rhombohedral BaGe₂Te₅ [R32, no. 155]; r²SCAN+rVV10; volume 37 Å³ per atom
monoclinic Pt₂Hf₃O₁₀ [C2/m, no. 12]; r²SCAN0; volume 12 Å³ per atom
monoclinic Cu₅Al₉TiS₂₀ [Cm, no. 8]; r2SCAN; volume 17 Å³ per atom
orthorhombic SbAsTe₃ [Pnma, no. 62]; r²SCAN+rVV10; volume 32 Å³ per atom